DFT results

We ran PBEsol on an atomic B adsorbate on the (0001)-oriented surface of Ru (P63/mmc) (unreconstructed stepped (01-19), A/B alternating step sequence, 10.5 Å mean terrace width, B at the A step (close-packed, square microfacet) every 8.1 Å along the step, bonded to 2 foot and 2 edge Ru) (remark: converged only to about 0.04 eV) and found that its work function change relative to the clean surface is 0.06 eV.
We ran PBEsol on an atomic Br adsorbate on the (111)-oriented surface of Cu (Fm-3m) (surface: vicinal (332) (unreconstructed), step: B (close-packed, triangular microfacet), terrace width: 11.7 Å, coverage: 1 Br/7.6 Å of step, site: mid-terrace hcp hollow, coordination: 3 Cu_terrace) (remark: converged only to about 0.04 eV) and found that its work function change relative to the clean surface is 0.02 eV.
When the Fe impurity on the (111) surface of Pt (Fm-3m) (substitutional Fe in the topmost Pt layer midway between close-packed steps (type B, triangular microfacet), Fe–Fe spacing 8.3 Å in the step direction, unreconstructed vicinal (332) with 12.8 Å terraces) is calculated with PBEsol (remark: converged only to about 0.04 eV), the work function change relative to the clean surface is -0.04 eV.